First-principles data

dielectric-dependent r²SCAN hybrid on r²SCAN geometries run on SiC [F-43m], Ti on Si's site at the C core of the 30° Shockley partial, Burgers vector 1/6⟨112⟩, line along ⟨110⟩, glide plane (111), core structure: glide set, with its core atoms paired along the line, one defect per 12.3 Å of line (remark: the same calculation in r2SCAN missed its lab check in Si) finished: defect–dislocation binding energy for q = 0, positive for attraction = 0.77 eV
DFT (r2SCAN) run on elemental silicon (Si) [Fd-3m, no. 227], Si-site Pt at a perfect (undissociated) screw dislocation, Burgers vector 1/2⟨110⟩, line along ⟨110⟩, core structure: glide set, reconstructed with a double period, one defect per 15.4 Å of line (remark: this method missed its lab check) finished: defect–dislocation binding energy for q = 0, positive for attraction = 1.51 eV
HSE06 on r²SCAN geometries run on indium monophosphide (InP) [F-43m, no. 216], In-site Ge in the core of the 30° In-core Shockley partial, Burgers vector 1/6⟨112⟩, line along ⟨110⟩, glide plane (111), core structure: glide set, with its core atoms paired along the line, one defect per 16.7 Å of line (remark: the same calculation in r2SCAN missed its lab check in Si; includes the potential of a charged line, which depends on the cell) finished: defect–dislocation binding energy at EF = EV + 0.83 eV, positive for attraction = 0.94 eV, defect–dislocation binding energy at EF = EV + 1.33 eV, positive for attraction = 0.94 eV
HSE06 on r²SCAN geometries run on Ge [Fd-3m], interstitial He at the 30° Shockley partial, Burgers vector 1/6⟨112⟩, line along ⟨110⟩, glide plane (111), core structure: glide set, with its core atoms paired along the line, one defect per 16.1 Å of line (remark: the same calculation in r2SCAN missed its lab check in Si; an electronic state is unsure) finished: defect–dislocation binding energy at EF = EV + 0.11 eV, positive for attraction = 0.55 eV, defect–dislocation binding energy at EF = EV + 0.61 eV, positive for attraction = 0.55 eV